Calculated properties

- amorphous Si₃N₄ with 4.3 NH₂ and 4.3 NH per 100 Å² of surface, RuO4 adsorbed on a full inhibitor layer of CF3COOH (bound by CF3COOH + NH2* → C2O2F3* + NH3; 3.4 per nm²), less one molecule per cell,, 1.16 nm² cell: transition-state theory on optB88-vdW//r2SCAN+rVV10 (remark: not checked against measurements; one patch of a glass that a learned potential made; the slab has a lower form; with estimated vibrations) activation energy of non-dissociative desorption at 250 °C (Arrhenius) 0.53 eV, log10 of the rate constant for non-dissociative desorption in s⁻¹ at 150 °C 9.0, log10 of the rate constant for non-dissociative desorption in s⁻¹ at 250 °C 10.3, log10 of the rate constant for non-dissociative desorption in s⁻¹ at 350 °C 11.1
- clean (110) surface of molybdenum, MoOF4 adsorbed on a full inhibitor layer of aniline (bound by aniline → C6H6N* + ½ H2; 2.6 per nm²), 1.54 nm² cell: transition-state theory on optB88-vdW//r2SCAN+rVV10 (remark: not checked against measurements; each molecule is taken to wait as the bound ion; its electronic state is in doubt; the adsorbed precursor is ionized, so this holds only at about one per cell; with estimated vibrations) activation energy of non-dissociative desorption at 400 °C (Arrhenius) 1.54 eV, log10 of the rate constant for non-dissociative desorption in s⁻¹ at 250 °C 1.1, log10 of the rate constant for non-dissociative desorption in s⁻¹ at 400 °C 4.4, log10 of the rate constant for non-dissociative desorption in s⁻¹ at 550 °C 6.5
- a-SiO₂ with a surface OH coverage of 4.1 per nm², HfCl4 adsorbed on a full inhibitor layer of bis(dimethylamino)dimethylsilane (bound by SiMe2(NMe2)2 + H* → SiC4H12N* + C2H7N; 2.1 per nm²), less one molecule per cell,, 1.45 nm² cell: transition-state theory on rev-vdW-DF2//r2SCAN+rVV10 (remark: not checked against measurements; one patch of a glass that a learned potential made; the reference layer relaxed to a lower form; the slab has a lower form; with estimated vibrations) activation energy of non-dissociative desorption at 250 °C (Arrhenius) 0.83 eV, log10 of the rate constant for non-dissociative desorption in s⁻¹ at 150 °C 8.1, log10 of the rate constant for non-dissociative desorption in s⁻¹ at 250 °C 10.0, log10 of the rate constant for non-dissociative desorption in s⁻¹ at 350 °C 11.3
- bare W(110), HfCl4 adsorbed on a full inhibitor layer of 1,2-ethanedithiol (bound by ethanedithiol → C2H4* + 2 S* + H2; 2.0 per nm²), 1.48 nm² cell: transition-state theory on rev-vdW-DF2//r2SCAN+rVV10 (remark: not checked against measurements; the inhibitors move aside, over an unknown barrier; with estimated vibrations) activation energy of non-dissociative desorption at 250 °C (Arrhenius) 0.86 eV, log10 of the rate constant for non-dissociative desorption in s⁻¹ at 150 °C 8.1, log10 of the rate constant for non-dissociative desorption in s⁻¹ at 250 °C 10.0, log10 of the rate constant for non-dissociative desorption in s⁻¹ at 350 °C 11.4
- bare Ru(0001), dicobalt hexacarbonyl tert-butylacetylene adsorbed, 1.01 nm² cell: transition-state theory on rev-vdW-DF2//r2SCAN+rVV10 (remark: this method missed its lab check on desorption; the adsorbed molecule has a nearly broken bond) activation energy of non-dissociative desorption at 250 °C (Arrhenius) 6.45 eV, log10 of the rate constant for non-dissociative desorption in s⁻¹ at 150 °C -53.6, log10 of the rate constant for non-dissociative desorption in s⁻¹ at 250 °C -38.9, log10 of the rate constant for non-dissociative desorption in s⁻¹ at 350 °C -29.0, log10 of the rate constant for non-dissociative desorption in s⁻¹ at 450 °C -21.8
- amorphous WO₃ with 4.1 × 10¹⁴ OH/cm² (model of W native oxide), tricarbonyl(2,3-dimethylbutadiene)ruthenium adsorbed, 1.46 nm² cell: transition-state theory on HSE06-D3(BJ)//r2SCAN+rVV10 (remark: not checked against measurements; one patch of a glass that a learned potential made) activation energy of non-dissociative desorption at 250 °C (Arrhenius) 0.59 eV, log10 of the rate constant for non-dissociative desorption in s⁻¹ at 150 °C 11.2, log10 of the rate constant for non-dissociative desorption in s⁻¹ at 250 °C 12.6
- amorphous HfO2 with 6.7 OH per nm², dichlorobis(cyclopentadienyl)hafnium adsorbed on a full inhibitor layer of butanethiol (bound by BuSH + OH* → C4H9S* + H2O; 3.3 per nm²), 1.19 nm² cell: transition-state theory on r2SCAN+rVV10 (remark: not checked against measurements; one patch of a glass that a learned potential made; with estimated vibrations) activation energy of non-dissociative desorption at 250 °C (Arrhenius) 0.72 eV, log10 of the pre-exponential factor for molecular desorption in s⁻¹ at 250 °C 17.6, log10 of the rate constant for non-dissociative desorption in s⁻¹ at 150 °C 9.1, log10 of the rate constant for non-dissociative desorption in s⁻¹ at 250 °C 10.7, log10 of the rate constant for non-dissociative desorption in s⁻¹ at 350 °C 11.8
- GaN(0001) with 0.75 ML OH + 0.25 ML H₂O on the surface Ga atoms, butanethiol adsorbed, 1.05 nm² cell: transition-state theory on HSE06-D3(BJ)//r2SCAN+rVV10 (remark: not checked against measurements; the polar slab has an unscreened field; the slab has a lower form) activation energy of non-dissociative desorption at 250 °C (Arrhenius) 0.56 eV, log10 of the rate constant for non-dissociative desorption in s⁻¹ at 150 °C 10.6, log10 of the rate constant for non-dissociative desorption in s⁻¹ at 250 °C 11.9, log10 of the rate constant for non-dissociative desorption in s⁻¹ at 350 °C 12.8
- clean (111) surface of copper, H2O adsorbed on a full inhibitor layer of acetylacetone (enol) (bound by Hacac → C5H7O2* + ½ H2; 2.7 per nm²), 1.48 nm² cell: transition-state theory on rev-vdW-DF2//r2SCAN+rVV10 (remark: r2SCAN+rVV10 missed its lab check on layers' densities and losses; includes a rearrangement of the surface) activation energy of non-dissociative desorption at 250 °C (Arrhenius) 0.58 eV, log10 of the rate constant for non-dissociative desorption in s⁻¹ at 150 °C 10.0, log10 of the rate constant for non-dissociative desorption in s⁻¹ at 250 °C 11.4, log10 of the rate constant for non-dissociative desorption in s⁻¹ at 350 °C 12.3, log10 of the rate constant for non-dissociative desorption in s⁻¹ at 450 °C 12.9
- a-Al₂O₃ with a surface OH coverage of 7.2 per nm², isopropoxodimethylaluminium adsorbed on a full inhibitor layer of bis(dimethylamino)dimethylsilane (bound by SiMe2(NMe2)2 + H* → SiC4H12N* + C2H7N; 1.8 per nm²), 1.11 nm² cell: transition-state theory on ωB97M-V//r2SCAN+rVV10 (remark: not checked against measurements; one patch of a glass that a learned potential made; the slab has a lower form; with estimated vibrations) activation energy of non-dissociative desorption at 250 °C (Arrhenius) 1.95 eV, log10 of the rate constant for non-dissociative desorption in s⁻¹ at 150 °C -1.8, log10 of the rate constant for non-dissociative desorption in s⁻¹ at 250 °C 2.6, log10 of the rate constant for non-dissociative desorption in s⁻¹ at 350 °C 5.6
- a-TiO₂ with a surface OH coverage of 4.1 per nm², H2O adsorbed on a full inhibitor layer of acetylacetone (enol) (bound by Hacac + OH* → C5H7O2* + H2O; 2.0 per nm²), 1.46 nm² cell: transition-state theory on r2SCAN+rVV10 (remark: this method missed its lab check on layers' densities and losses; one patch of a glass that a learned potential made) activation energy of non-dissociative desorption at 250 °C (Arrhenius) 0.59 eV, log10 of the pre-exponential factor for molecular desorption in s⁻¹ at 250 °C 15.8, log10 of the rate constant for non-dissociative desorption in s⁻¹ at 150 °C 8.8, log10 of the rate constant for non-dissociative desorption in s⁻¹ at 250 °C 10.2, log10 of the rate constant for non-dissociative desorption in s⁻¹ at 350 °C 11.1, log10 of the rate constant for non-dissociative desorption in s⁻¹ at 450 °C 11.7
- amorphous Ta2O5 with 4.7 OH per nm², acetylacetone (enol) adsorbed, 1.27 nm² cell: transition-state theory on optB88-vdW//r2SCAN+rVV10 (remark: not checked against measurements; one patch of a glass that a learned potential made; the slab has a lower form) activation energy of non-dissociative desorption at 250 °C (Arrhenius) 1.36 eV, log10 of the rate constant for non-dissociative desorption in s⁻¹ at 150 °C 2.8, log10 of the rate constant for non-dissociative desorption in s⁻¹ at 250 °C 6.0, log10 of the rate constant for non-dissociative desorption in s⁻¹ at 350 °C 8.0, log10 of the rate constant for non-dissociative desorption in s⁻¹ at 450 °C 9.5
- amorphous Si₂N₂O functionalized with NH₂ at 1.7/nm², OH at 3.4/nm² and NH at 3.4/nm², Si3H8 adsorbed, 1.18 nm² cell: transition-state theory on ωB97M-V//r2SCAN+rVV10 (remark: not checked against measurements; one patch of a glass that a learned potential made; the slab has a lower form) activation energy of non-dissociative desorption at 250 °C (Arrhenius) 0.57 eV, log10 of the rate constant for non-dissociative desorption in s⁻¹ at 150 °C 10.4, log10 of the rate constant for non-dissociative desorption in s⁻¹ at 250 °C 11.7, log10 of the rate constant for non-dissociative desorption in s⁻¹ at 350 °C 12.6
- clean (100) surface of TiN, trimethylindium adsorbed, 1.16 nm² cell: transition-state theory on rev-vdW-DF2//r2SCAN+rVV10 (remark: not checked against measurements) activation energy of non-dissociative desorption at 250 °C (Arrhenius) 1.04 eV, log10 of the rate constant for non-dissociative desorption in s⁻¹ at 150 °C 5.8, log10 of the rate constant for non-dissociative desorption in s⁻¹ at 250 °C 8.2, log10 of the rate constant for non-dissociative desorption in s⁻¹ at 350 °C 9.8, log10 of the rate constant for non-dissociative desorption in s⁻¹ at 450 °C 10.9